{"compound": "ordered Zn0.5Hg0.5S0.5Se0.5", "space_group": "P2/m, No. 10", "method": "r2SCAN meta-GGA", "energy of formation [eV/atom]": -0.3}
{"compound": "SrAg3Al2", "space_group": "P6/mmm", "method": "MS-PBEl", "energy of formation [eV/atom]": -0.3}
{"compound": "C5H4I2OS2", "space_group": "C2/c, No. 15", "method": "r2SCAN+D3(BJ)", "energy of formation [eV/atom]": -0.2}
{"compound": "NbWCo8", "space_group": "P4/m", "method": "DFT (PBEsol)", "energy of formation [eV/atom]": 0.0}